{"compound": "Ga2Ag2La", "space_group": "I4/mmm", "method": "BEEF-vdW", "average volume per atom [A^3/atom]": 22.0}
{"compound": "BaSrCrSnO6", "space_group": "F-43m", "system": "-1.5% biaxial strain in the (001) plane", "method": "MACE-MPA-0 (machine-learned potential)", "average volume per atom [A^3/atom]": 13.1}
{"compound": "Al2In4P3As3", "space_group": "P3m1", "method": "r2SCAN meta-GGA", "average volume per atom [A^3/atom]": 25.2}
{"compound": "Al3Mn", "space_group": "P42/mnm", "system": "ε_biax = -0.8% in the (001) plane", "method": "PET-OMat-S (machine-learned potential)", "average volume per atom [A^3/atom]": 16.1}